DFT results

[r²SCAN+D3(BJ)] monoclinic C13H10N4O5 (C2) (remark: doubtful): CBM effective mass = 3.88 m_e
[SCAN] trigonal GaAl6BN8 (P3m1), on the lattice of InAl6BN8: CBM effective mass = 0.31 m_e
[TASK] monoclinic IrSbP (P2_1/c), +0.8% biaxial strain in the (001) plane: CBM effective mass = 1.36 m_e
[DFT-HSE06] PbSrInSbO6 (F-43m), on the lattice of PbSrBiSbO6: CBM effective mass = 0.22 m_e
[HSE12s+SOC] tetragonal LuTaN2O (P4mm), at 10 GPa: CBM effective mass = 0.24 m_e
[PBEsol+D3(BJ)] tetragonal KGaPbS4 (I-4): CBM effective mass = 1.07 m_e
[DFT-HSE06] Ge2PbCl7F (Cm), on the lattice of Ge2SnCl7F: CBM effective mass = 0.79 m_e
[r²SCAN+D3(BJ)] rhombohedral C3I3N3 (R-3c), at 1.5 GPa: CBM effective mass = 1.05 m_e
[DFT-r2SCAN] tetragonal titanium orthosilicate (TiSiO4) (I4_1/a), +1.5% uniaxial strain along [110] (remark: doubtful): CBM effective mass = 3.66 m_e
[vdW-DF2] LaLuAl2O6 (P4/mmm), at 12 GPa: CBM effective mass = 0.62 m_e
[mTASK] cubic NaSrHgBi (F-43m), -3% biaxial strain in the (001) plane (remark: doubtful): CBM effective mass = 0.27 m_e
[DFT-PBEsol] orthorhombic GaAl2N3 (Amm2): CBM effective mass = 0.26 m_e
[HISS+SOC] RbAg2AuSe2 (C2/m): CBM effective mass = 0.43 m_e
[r²SCAN+rVV10] monoclinic C6H18SSi2 (C2/c), at 4 GPa: CBM effective mass = 0.71 m_e
[DFT-HSE06] scheelite-type calcium molybdenum oxide (I4_1/a), +1.6% biaxial strain in the (100) plane: CBM effective mass = 2.26 m_e
[DFT-PBEsol] Na6AsPS8 (Pm), -2% uniaxial strain along [001] (remark: doubtful): CBM effective mass = 1.88 m_e